DFT results

[one-shot HSE06 on r2SCAN+rVV10 orbitals and geometries] a free-standing (100) film of 7 cation layers cut from tetragonal (P42/nmc) Hf0.5Zr0.5O2, indexed on a 3.6 × 3.6 × 5.2 Å cell, Hf and Zr in alternate planes, bare (remark: not checked against measurements; it may have no barrier to the lower form; only metastable; the k-mesh can miss a band edge): χ (bulk CBM, two-surface average) = 1.81 eV
[r2SCAN+rVV10] antipolar o-ZrO2 (001) film (Pbca, freestanding, 6 cation layers thick), orientation given for a 10.1 × 5.3 × 5.1 Å bulk cell, top and bottom each with 2 × (O exchanged for 2 F) per 53 Å² (remark: not checked against measurements; the k-mesh can miss a band edge): χ (bulk CBM, two-surface average) = 4.06 eV
[HSE06 on r2SCAN+rVV10 geometries] free-standing (0001) film of 4 cation layers cut from hexagonal (P-3m1) La2O3, Miller-indexed on a 3.9 × 3.9 × 6.1 Å cell, 2×2 surface supercell, 3 × (O → NH) on each face per 53 Å² cell (remark: not checked against measurements; sensitive to the arrangement of H; the k-mesh can miss a band edge): χ (bulk CBM, two-surface average) = 0.70 eV